Task: estimate the DFT (r2SCAN) result for the (10-10) surface of LuCuIn in P-62m (12.6 Å film) (remark: doubtful).
Answer: density of electronic states g(E) within roughly 0.2 eV on either side of the Fermi level 0.556 states/eV per atom

Task: estimate the HISS result for A15 Nb3Te.
Answer: density of electronic states g(E) within roughly 0.4 eV on either side of the Fermi level 0.387 states/eV per atom

Q: What does DFT (LDA) give for Ag3Cu3Sn2 in P4mm?
A: The density of electronic states g(E) within roughly 0.4 eV on either side of the Fermi level is 0.284 states/eV per atom.

Q: What does LAK give for SnBiSbTe4 in P2/m?
A: The calculated smallest valence-to-conduction band gap at the same k-point is 0.574 eV.

Q: What does hybrid DFT (HSE06) give for the (11-20) surface of GaAl3PSb3 in R3m (10.6 Å film)?
A: The calculated smallest valence-to-conduction band gap at the same k-point is 1.477 eV.

Task: estimate the r2SCAN+D3(BJ) result for a sheet of V2CdBr6 in C2/m (2 layers) (remark: not the ground state).
Answer: electron affinity 3.3 eV

Task: estimate the HISS result for YFeF6 in Fm-3m.
Answer: magnetic moment per atom 0.6 μB per atom

Task: estimate the DFT (PBEsol) result for Mg5ZnGa4 in P4/mmm.
Answer: density of electronic states g(E) within roughly 0.2 eV on either side of the Fermi level 0.348 states/eV per atom

Q: What does hybrid DFT (HSE06) give for the (1 0 0) In3Al2AsSb4 surface in I-4m2 (8.9-Å-thick slab)?
A: The average nearest-neighbor distance is 2.680 Å, the film thickness (nucleus to nucleus) is 7.835 Å and the shortest interatomic distance is 2.439 Å.

Task: estimate the HISS result for Sr2Rh4CuSb3 in C222.
Answer: density of electronic states g(E) within roughly 0.4 eV on either side of the Fermi level 0.408 states/eV per atom

Q: What does r2SCAN+SOC give for a neutral vacancy on the Sc sublattice (V_Sc) in ScPtPd2 in P4/mmm (supercell size: 32 atoms, reference: pure elements) (remark: doubtful: it includes the strain energy of another functional's geometry)?
A: The energy of formation is 5.2 eV.

Task: estimate the hybrid DFT (HSE06) result for a slab cut parallel to the (10-10) plane of Fe3Ga (with a thickness of about 13 Å) (remark: doubtful).
Answer: E_vac − E_F 4.5 eV

Q: What does DFT (PBEsol) give for PdNiAu6 in I4/mmm (remark: without LO-TO splitting)?
A: The highest optical phonon frequency at Γ is 203 cm⁻¹.

Q: What does DFT (r2SCAN) give for PtNiAl3 in P3m1?
A: The density of electronic states g(E) within roughly 0.2 eV on either side of the Fermi level is 0.191 states/eV per atom.

Task: estimate the PBEsol+DMFT result for VB3 in C2/m.
Answer: calculated bandgap energy 0.0 eV

Q: What does hybrid DFT (HSE06) give for As at the Se position (As_Se) (site 2 of 5) in Zr2Sn2S3Se5 in P3m1 (1 out of 20) (remark: doubtful: a missing or small moment may come from starting with too little spin, or none)?
A: The calculated widest band gap in the vicinity of the Fermi level is 0.569 eV, the calculated energy gap between occupied and unoccupied states is 0.000 eV, the net magnetic moment of the simulation cell (spin only) is 0.000 μ_B and the maximum atom-resolved spin moment is 0.000 μ_B.

Task: estimate the DFT (r2SCAN) result for the (1 0 0) TiPd2Sn surface in I4/mmm (8.5-Å-thick slab).
Answer: E_vac − E_F 4.5 eV

Task: estimate the mBEEF result for ScIr2Ga4 in R-3m.
Answer: density of electronic states g(E) within roughly 0.4 eV on either side of the Fermi level 0.440 states/eV per atom

Q: What does rVV10 give for a neutral interstitial N atom (N_i) in Nb2SSe3 in P-6m2 (36-atom host supercell)?
A: The density of electronic states g(E) within roughly 0.4 eV on either side of the Fermi level is 0.633 states/eV per atom.

Q: What does HISS give for the (001) surface of CoTeO3 in Pnma (10.5 Å film) (remark: not the ground state)?
A: The magnetic moment per atom is 0.6 μB per atom.

Task: estimate the HISS result for Pd3Pt2NiGe3 in Pm.
Answer: density of electronic states g(E) within roughly 0.4 eV on either side of the Fermi level 0.174 states/eV per atom

Q: What does DFT (r2SCAN) give for Li2Cd2In2Te5Se in P1?
A: The electron effective mass is 0.17 m_0.

Q: What does HSE06+D3(BJ) give for I at the Se position (I_Se) in In2TeSe in Cm (1 out of 9)?
A: The calculated widest band gap in the vicinity of the Fermi level is 0.977 eV and the calculated energy gap between occupied and unoccupied states is 0.000 eV.

Task: estimate the hybrid DFT (HSE06) result for a neutral vacancy on the Zr sublattice (V_Zr) in a sheet of ZrSeTe (supercell size: 36 atoms, reference: pure elements) (remark: doubtful: it includes the strain energy of another functional's geometry).
Answer: energy of formation 5.0 eV